First-principles data

Compound, Space group, Case, Method, Remark, Surface energy σ [J/m^2], lab value
silica (SiO2), No. 82, "(110) surface plane, 6.3 Å thick film", PBE+D3(BJ), doubtful: it includes the strain energy of another functional's geometry, 1.63, SiO2 (phase not stated): mean surface energy 0.287 J/m² (surface free energy in vacuo)
Pb4S2SeTe, C2/m, "(100) surface, 21.1 Å film", DFT-PBE, doubtful: it includes the strain energy of another functional's geometry, 0.36, -
B2NAs, Cm, "(010) surface, 8.4 Å film", DFT-PBE, -, -0.49, -
AlInScN3, No. 156, "(11-20) surface plane, 7.8 Å thick film", PET-OMAD-S (machine-learned potential), -, 2.22, -
VTiC2, No. 123, "(110) surface plane, 12.6 Å thick film", DFT (r2SCAN), -, 1.42, -
NiPdGeSi, No. 31, "(010) surface plane, 17.2 Å thick film", DFT-PBE, -, 1.27, -
TiPtNiAl3, Amm2, "(010) surface, 7.8 Å film", DFT-PBEsol, -, 1.85, -
IrSn4, Ccce, "(001) surface, 6.3 Å film", DFT-PBEsol, -, 1.05, -
CoScTe, No. 216, "(110) surface plane, 4.3 Å thick film", DFT-PBEsol, doubtful: it includes the strain energy of another functional's geometry, 1.32, -
CsGaS2-mC16, C2/c, "(001) surface, 8.3 Å film", PBE+D3(BJ), doubtful: it includes the strain energy of another functional's geometry, 0.48, -
Ni2Fe3, No. 139, "(110) surface plane, 3.5 Å thick film", PET-OMat-S (machine-learned potential), -, 2.45, -
Cs2CdF4, I4/mmm, "(001) surface, 7.4 Å film", vdW-DF-cx, doubtful: it includes the strain energy of another functional's geometry, 0.21, -
ordered Hf0.5Ti0.5S2, No. 65, "(010) surface plane, 12.6 Å thick film", DFT-PBEsol, -, 0.40, -
Zn6SeTe5, No. 5, "(100) surface plane, 12.7 Å thick film", PW91, doubtful: it includes the strain energy of another functional's geometry, 0.29, -
ilmenite nickel titanate, No. 148, "(0001) surface plane, 18.4 Å thick film", PBEsol+U, doubtful: it includes the strain energy of another functional's geometry, 2.04, -
CoB, Pnma, "(001) surface, 3.9 Å film", DFT-PBEsol, -, 3.49, -
RhSn, P213, "(001) surface, 10.2 Å film", DFT (r2SCAN), doubtful: it includes the strain energy of another functional's geometry, 1.05, -
cadmium oxide (CdO), No. 136, "(001) surface plane, 7.2 Å thick film", PBEsol+D3, doubtful: it includes the strain energy of another functional's geometry, 1.32, "CdO (Fm-3m): mean surface energy 0.5 J/m² (rough surface enthalpy from heat of dissolution of powder, heat of solution calorimetry)"
AlPdLi2, No. 216, "(110) surface plane, 4.3 Å thick film", DFT-PBE, -, 0.85, -
InBAsBi, No. 160, "(11-20) surface plane, 8.3 Å thick film", DFT-PBE, -, 0.33, -
K2S, Fm-3m, "(111) surface, 4.2 Å film", DFT (r2SCAN), -, 0.21, -
corundum V2O3, R-3c, "(0001) surface, 9.5 Å film", MACE-MPA-0 (machine-learned potential), -, 1.30, -
Zn2MgO3, No. 156, "(11-20) surface plane, 9.8 Å thick film", MACE-MPA-0 (machine-learned potential), -, 1.07, -
zinc-blende GaBi, F-43m, "(110) surface, 13.4 Å film", DFT (r2SCAN), -, 0.41, -
hcp osmium, -, "(11-20) surface plane, 12.4 Å thick film", DFT (r2SCAN), -, 4.47, -
hexagonal potassium antimonide, -, "(0001) surface plane, 5.3 Å thick film", DFT-PBEsol, -, 0.20, -
PdRb2C2, No. 164, "(11-20) surface plane, 10.7 Å thick film", DFT-PBE, doubtful: it includes the strain energy of another functional's geometry, 0.30, -
chalcopyrite lithium indium telluride, No. 122, "(110) surface plane, 11.5 Å thick film", PET-OMat-S (machine-learned potential), -, 0.28, -
AgCd, Pm-3m, "(110) surface, 11.7 Å film", WC, doubtful: it includes the strain energy of another functional's geometry, 0.91, -
VTa2C3, No. 15, "(010) surface plane, 9.3 Å thick film", DFT-PBEsol, -, 3.32, -
AlWCN, P3m1, "(11-20) surface, 4.7 Å film", PET-OMat-S (machine-learned potential), -, 1.68, -
CuNi, No. 129, "(001) surface plane, 14.1 Å thick film", PET-OMat-S (machine-learned potential), -, 1.67, -